{"formula": "(100)-oriented Si substrate (2×1, every dimer atom bonded to one H) relative to an amorphous SiO2 substrate (4.1 OH/nm²)", "case": "initial uptake of methylsilane with no inhibitor, precursor partial pressure 10 Pa", "xc": "transition-state theory on rev-vdW-DF2//r2SCAN+rVV10 (no better than guessing on published processes)", "remark": "this method missed its lab check on sticking probabilities; first steps on ideal surfaces, not a film's selectivity; one patch of a glass that a learned potential made; the slab has a lower form; this approach missed its lab check on selectivity", "log10 uptake rate ratio (H-terminated Si/SiO2) at 400 °C": -5.5, "log10 uptake rate ratio (H-terminated Si/SiO2) at 500 °C": -4.7, "log10 uptake rate ratio (H-terminated Si/SiO2) at 600 °C": -4.6}